Simulation summary

Task: estimate the scalar-relativistic r2SCAN result for an isolated neutral Si–Xe atom pair (lowest unrestricted SCF solution located).
Answer: expectation value of the S² operator with the atoms 0.6 Å apart 2.01, expectation value of the S² operator with the atoms 0.7 Å apart 2.02, expectation value of the S² operator with the atoms 0.8 Å apart 2.06, expectation value of the S² operator with the atoms 0.9 Å apart 2.01, expectation value of the S² operator with the atoms 1 Å apart 2.01 and expectation value of the S² operator with the atoms 1.1 Å apart 2.02

Q: What does scalar-relativistic r2SCAN give for an isolated pair of neutral W and Bi atoms (lowest electronic state found, spin-unrestricted)?
A: The expectation value of the S² operator with the atoms 1.6 Å apart is 3.79, the expectation value of the S² operator with the atoms 1.8 Å apart is 3.79, the expectation value of the S² operator with the atoms 2 Å apart is 3.85, the expectation value of the S² operator with the atoms 2.2 Å apart is 4.02 and the expectation value of the S² operator with the atoms 2.4 Å apart is 4.41.

Task: estimate the scalar-relativistic r2SCAN result for an isolated neutral Y–Sb atom pair (lowest unrestricted SCF solution located).
Answer: expectation value of the S² operator with the atoms 1.3 Å apart 2.01, expectation value of the S² operator with the atoms 1.4 Å apart 2.01, expectation value of the S² operator with the atoms 1.5 Å apart 2.01, expectation value of the S² operator with the atoms 1.6 Å apart 2.01, expectation value of the S² operator with the atoms 1.8 Å apart 0.74 and expectation value of the S² operator with the atoms 2 Å apart 0.35

Task: estimate the scalar-relativistic r2SCAN result for an isolated neutral He–Xe atom pair (lowest unrestricted SCF solution located).
Answer: expectation value of the S² operator with the atoms 2.4 Å apart 0.00, expectation value of the S² operator with the atoms 2.6 Å apart 0.00, expectation value of the S² operator with the atoms 2.8 Å apart 0.00, expectation value of the S² operator with the atoms 3 Å apart 0.00 and expectation value of the S² operator with the atoms 3.25 Å apart 0.00

Task: estimate the scalar-relativistic r2SCAN result for an isolated neutral Ar–Tl atom pair (lowest unrestricted SCF solution located).
Answer: expectation value of the S² operator with the atoms 0.3 Å apart 0.75, expectation value of the S² operator with the atoms 0.35 Å apart 0.75, expectation value of the S² operator with the atoms 0.4 Å apart 0.75, expectation value of the S² operator with the atoms 0.45 Å apart 0.76, expectation value of the S² operator with the atoms 0.5 Å apart 3.76 and expectation value of the S² operator with the atoms 0.6 Å apart 3.75

Task: estimate the scalar-relativistic r2SCAN result for an isolated pair of neutral Be and V atoms (lowest electronic state found, spin-unrestricted).
Answer: expectation value of the S² operator with the atoms 0.7 Å apart 0.76, expectation value of the S² operator with the atoms 0.8 Å apart 0.76, expectation value of the S² operator with the atoms 0.9 Å apart 0.76, expectation value of the S² operator with the atoms 1 Å apart 0.78, expectation value of the S² operator with the atoms 1.1 Å apart 0.80 and expectation value of the S² operator with the atoms 1.2 Å apart 0.83

Q: What does scalar-relativistic r2SCAN give for an isolated neutral Na–Hg atom pair (lowest unrestricted SCF solution located)?
A: The expectation value of the S² operator with the atoms 1.2 Å apart is 0.79, the expectation value of the S² operator with the atoms 1.3 Å apart is 0.76, the expectation value of the S² operator with the atoms 1.4 Å apart is 0.75, the expectation value of the S² operator with the atoms 1.5 Å apart is 0.75, the expectation value of the S² operator with the atoms 1.6 Å apart is 0.75 and the expectation value of the S² operator with the atoms 1.8 Å apart is 0.75.

Task: estimate the scalar-relativistic r2SCAN result for an isolated neutral Li–Cr atom pair (lowest unrestricted SCF solution located).
Answer: expectation value of the S² operator with the atoms 0.3 Å apart 0.75, expectation value of the S² operator with the atoms 0.35 Å apart 0.75, expectation value of the S² operator with the atoms 0.4 Å apart 0.75, expectation value of the S² operator with the atoms 0.45 Å apart 0.75, expectation value of the S² operator with the atoms 0.5 Å apart 0.75 and expectation value of the S² operator with the atoms 0.6 Å apart 0.75

Task: estimate the scalar-relativistic r2SCAN result for an isolated pair of neutral Na and Bi atoms (lowest electronic state found, spin-unrestricted).
Answer: expectation value of the S² operator with the atoms 2 Å apart 2.01, expectation value of the S² operator with the atoms 2.2 Å apart 2.02, expectation value of the S² operator with the atoms 2.4 Å apart 2.02 and expectation value of the S² operator with the atoms 2.6 Å apart 2.02

Task: estimate the scalar-relativistic r2SCAN result for an isolated neutral Te–Ba atom pair (lowest unrestricted SCF solution located).
Answer: expectation value of the S² operator with the atoms 2.4 Å apart 0.00 and expectation value of the S² operator with the atoms 2.6 Å apart 0.00

Task: estimate the scalar-relativistic r2SCAN result for an isolated neutral Ga–Br atom pair (lowest unrestricted SCF solution located).
Answer: expectation value of the S² operator with the atoms 0.25 Å apart 0.00, expectation value of the S² operator with the atoms 0.3 Å apart 2.00, expectation value of the S² operator with the atoms 0.35 Å apart 2.01, expectation value of the S² operator with the atoms 0.4 Å apart 2.01, expectation value of the S² operator with the atoms 0.45 Å apart 2.00 and expectation value of the S² operator with the atoms 0.5 Å apart 2.00

Q: What does scalar-relativistic r2SCAN give for an isolated pair of neutral Cr and In atoms (lowest electronic state found, spin-unrestricted)?
A: The expectation value of the S² operator with the atoms 0.25 Å apart is 1.44, the expectation value of the S² operator with the atoms 0.3 Å apart is 3.76, the expectation value of the S² operator with the atoms 0.35 Å apart is 0.76, the expectation value of the S² operator with the atoms 0.4 Å apart is 0.76, the expectation value of the S² operator with the atoms 0.45 Å apart is 0.76 and the expectation value of the S² operator with the atoms 0.5 Å apart is 3.76.

Task: estimate the scalar-relativistic r2SCAN result for an isolated neutral Li–Ru atom pair (lowest unrestricted SCF solution located).
Answer: expectation value of the S² operator with the atoms 0.35 Å apart 0.75, expectation value of the S² operator with the atoms 0.4 Å apart 0.75, expectation value of the S² operator with the atoms 0.45 Å apart 0.75, expectation value of the S² operator with the atoms 0.5 Å apart 0.75, expectation value of the S² operator with the atoms 0.6 Å apart 0.75 and expectation value of the S² operator with the atoms 0.7 Å apart 0.75

Q: What does scalar-relativistic r2SCAN give for an isolated neutral Li–Au atom pair (lowest unrestricted SCF solution located)?
A: The expectation value of the S² operator with the atoms 1.5 Å apart is 0.00, the expectation value of the S² operator with the atoms 1.6 Å apart is 0.00 and the expectation value of the S² operator with the atoms 1.8 Å apart is 0.00.

Task: estimate the scalar-relativistic r2SCAN result for an isolated neutral Ni–Os atom pair (lowest unrestricted SCF solution located).
Answer: expectation value of the S² operator with the atoms 0.35 Å apart 0.00, expectation value of the S² operator with the atoms 0.4 Å apart 0.00, expectation value of the S² operator with the atoms 0.45 Å apart 0.00, expectation value of the S² operator with the atoms 0.5 Å apart 2.01, expectation value of the S² operator with the atoms 0.6 Å apart 2.76 and expectation value of the S² operator with the atoms 0.7 Å apart 2.10

Q: What does scalar-relativistic r2SCAN give for an isolated pair of neutral Mg and Ca atoms (lowest electronic state found, spin-unrestricted)?
A: The expectation value of the S² operator with the atoms 0.125 Å apart is 2.00, the expectation value of the S² operator with the atoms 0.15 Å apart is 2.00, the expectation value of the S² operator with the atoms 0.2 Å apart is 0.32, the expectation value of the S² operator with the atoms 0.25 Å apart is 0.00, the expectation value of the S² operator with the atoms 0.3 Å apart is 0.00 and the expectation value of the S² operator with the atoms 0.35 Å apart is 0.00.

Q: What does scalar-relativistic r2SCAN give for an isolated pair of neutral Ca and Te atoms (lowest electronic state found, spin-unrestricted)?
A: The expectation value of the S² operator with the atoms 2 Å apart is 0.00, the expectation value of the S² operator with the atoms 2.2 Å apart is 0.00 and the expectation value of the S² operator with the atoms 2.4 Å apart is 0.00.

Q: What does scalar-relativistic r2SCAN give for an isolated neutral Ca–Xe atom pair (lowest unrestricted SCF solution located)?
A: The expectation value of the S² operator with the atoms 3.25 Å apart is 0.00, the expectation value of the S² operator with the atoms 3.5 Å apart is 0.00, the expectation value of the S² operator with the atoms 3.75 Å apart is 0.00, the expectation value of the S² operator with the atoms 4 Å apart is 0.00 and the expectation value of the S² operator with the atoms 4.4 Å apart is 0.00.

Q: What does scalar-relativistic r2SCAN give for an isolated neutral Pb–Bi atom pair (lowest unrestricted SCF solution located)?
A: The expectation value of the S² operator with the atoms 0.45 Å apart is 0.75, the expectation value of the S² operator with the atoms 0.5 Å apart is 3.76, the expectation value of the S² operator with the atoms 0.6 Å apart is 0.76, the expectation value of the S² operator with the atoms 0.7 Å apart is 3.76, the expectation value of the S² operator with the atoms 0.8 Å apart is 3.76 and the expectation value of the S² operator with the atoms 0.9 Å apart is 1.55.

Task: estimate the scalar-relativistic r2SCAN result for an isolated pair of neutral Fe and Xe atoms (lowest electronic state found, spin-unrestricted).
Answer: expectation value of the S² operator with the atoms 0.3 Å apart 0.00, expectation value of the S² operator with the atoms 0.35 Å apart 6.01, expectation value of the S² operator with the atoms 0.4 Å apart 2.01, expectation value of the S² operator with the atoms 0.45 Å apart 0.00, expectation value of the S² operator with the atoms 0.5 Å apart 0.00 and expectation value of the S² operator with the atoms 0.6 Å apart 0.00

Q: What does scalar-relativistic r2SCAN give for an isolated neutral Ta–Tl atom pair (lowest unrestricted SCF solution located)?
A: The expectation value of the S² operator with the atoms 1 Å apart is 2.45, the expectation value of the S² operator with the atoms 1.1 Å apart is 6.02, the expectation value of the S² operator with the atoms 1.2 Å apart is 6.02, the expectation value of the S² operator with the atoms 1.3 Å apart is 6.01, the expectation value of the S² operator with the atoms 1.4 Å apart is 6.03 and the expectation value of the S² operator with the atoms 1.5 Å apart is 6.05.

Task: estimate the scalar-relativistic r2SCAN result for an isolated neutral Cl–Cs atom pair (lowest unrestricted SCF solution located).
Answer: expectation value of the S² operator with the atoms 1.2 Å apart 2.00, expectation value of the S² operator with the atoms 1.3 Å apart 2.00, expectation value of the S² operator with the atoms 1.4 Å apart 0.00, expectation value of the S² operator with the atoms 1.5 Å apart 0.00, expectation value of the S² operator with the atoms 1.6 Å apart 0.00 and expectation value of the S² operator with the atoms 1.8 Å apart 0.00

Task: estimate the scalar-relativistic r2SCAN result for an isolated neutral V–Zn atom pair (lowest unrestricted SCF solution located).
Answer: expectation value of the S² operator with the atoms 0.25 Å apart 3.76, expectation value of the S² operator with the atoms 0.3 Å apart 3.76, expectation value of the S² operator with the atoms 0.35 Å apart 3.76, expectation value of the S² operator with the atoms 0.4 Å apart 3.76, expectation value of the S² operator with the atoms 0.45 Å apart 0.75 and expectation value of the S² operator with the atoms 0.5 Å apart 3.77

Task: estimate the scalar-relativistic r2SCAN result for an isolated neutral Ne–Al atom pair (lowest unrestricted SCF solution located).
Answer: expectation value of the S² operator with the atoms 1.5 Å apart 0.77, expectation value of the S² operator with the atoms 1.6 Å apart 0.77, expectation value of the S² operator with the atoms 1.8 Å apart 0.77, expectation value of the S² operator with the atoms 2 Å apart 0.77, expectation value of the S² operator with the atoms 2.2 Å apart 0.76 and expectation value of the S² operator with the atoms 2.4 Å apart 0.76

Q: What does scalar-relativistic r2SCAN give for an isolated neutral Kr–Rb atom pair (lowest unrestricted SCF solution located)?
A: The expectation value of the S² operator with the atoms 1.3 Å apart is 3.75, the expectation value of the S² operator with the atoms 1.4 Å apart is 0.76, the expectation value of the S² operator with the atoms 1.5 Å apart is 0.75, the expectation value of the S² operator with the atoms 1.6 Å apart is 0.75, the expectation value of the S² operator with the atoms 1.8 Å apart is 0.75 and the expectation value of the S² operator with the atoms 2 Å apart is 0.75.

Task: estimate the scalar-relativistic r2SCAN result for an isolated neutral Mo–Hg atom pair (lowest unrestricted SCF solution located).
Answer: expectation value of the S² operator with the atoms 1.5 Å apart 6.01, expectation value of the S² operator with the atoms 1.6 Å apart 6.25, expectation value of the S² operator with the atoms 1.8 Å apart 12.01, expectation value of the S² operator with the atoms 2 Å apart 12.01, expectation value of the S² operator with the atoms 2.2 Å apart 12.01 and expectation value of the S² operator with the atoms 2.4 Å apart 12.01

Task: estimate the scalar-relativistic r2SCAN result for an isolated neutral N–Ba atom pair (lowest unrestricted SCF solution located).
Answer: expectation value of the S² operator with the atoms 1.8 Å apart 0.76

Q: What does scalar-relativistic r2SCAN give for an isolated neutral Nb–Bi atom pair (lowest unrestricted SCF solution located)?
A: The expectation value of the S² operator with the atoms 1.5 Å apart is 6.03, the expectation value of the S² operator with the atoms 1.6 Å apart is 6.04, the expectation value of the S² operator with the atoms 1.8 Å apart is 6.06, the expectation value of the S² operator with the atoms 2 Å apart is 2.04, the expectation value of the S² operator with the atoms 2.2 Å apart is 2.13 and the expectation value of the S² operator with the atoms 2.4 Å apart is 2.48.

Q: What does scalar-relativistic r2SCAN give for an isolated pair of neutral B and Rb atoms (lowest electronic state found, spin-unrestricted)?
A: The expectation value of the S² operator with the atoms 1.5 Å apart is 2.03, the expectation value of the S² operator with the atoms 1.6 Å apart is 2.03, the expectation value of the S² operator with the atoms 1.8 Å apart is 2.04, the expectation value of the S² operator with the atoms 2 Å apart is 2.02, the expectation value of the S² operator with the atoms 2.2 Å apart is 2.01 and the expectation value of the S² operator with the atoms 2.4 Å apart is 2.01.

Q: What does scalar-relativistic r2SCAN give for an isolated pair of neutral Ti and Pt atoms (lowest electronic state found, spin-unrestricted)?
A: The expectation value of the S² operator with the atoms 1.3 Å apart is 2.00, the expectation value of the S² operator with the atoms 1.4 Å apart is 2.00, the expectation value of the S² operator with the atoms 1.5 Å apart is 2.01, the expectation value of the S² operator with the atoms 1.6 Å apart is 2.01, the expectation value of the S² operator with the atoms 1.8 Å apart is 2.01 and the expectation value of the S² operator with the atoms 2 Å apart is 2.02.

Q: What does scalar-relativistic r2SCAN give for an isolated pair of neutral F and Cu atoms (lowest electronic state found, spin-unrestricted)?
A: The expectation value of the S² operator with the atoms 0.15 Å apart is 0.00, the expectation value of the S² operator with the atoms 0.2 Å apart is 0.00, the expectation value of the S² operator with the atoms 0.25 Å apart is 0.00, the expectation value of the S² operator with the atoms 0.3 Å apart is 0.00, the expectation value of the S² operator with the atoms 0.35 Å apart is 0.00 and the expectation value of the S² operator with the atoms 0.4 Å apart is 0.00.

Task: estimate the scalar-relativistic r2SCAN result for an isolated pair of neutral Fe and Hg atoms (lowest electronic state found, spin-unrestricted).
Answer: expectation value of the S² operator with the atoms 2.4 Å apart 6.05 and expectation value of the S² operator with the atoms 2.6 Å apart 6.02